Crystal  System  Functional  Remark  Binding energy Eb of the palladium 3d5/2 level with respect to the Fermi energy after calibration to one experimental line [eV]  Palladium 3d5/2 core-electron binding energy shift (ΔCEBE) from the same level in the substrate [eV]
uncovered (111) face of palladium  surface Pd atom (bonded to 9 Pd, and to Si of the adsorbate; 0.1 Å above the adsorbate-free surface's top heavy atom) beside the adsorbed product of the step SiMe3(NMe2) → SiMe3* + NMe2*, at a coverage of 0.95/nm²  PBEsol ΔSCF on r2SCAN+rVV10 geometries  its lab check passed, but had no case like this; the product may have lower forms  335.79  0.71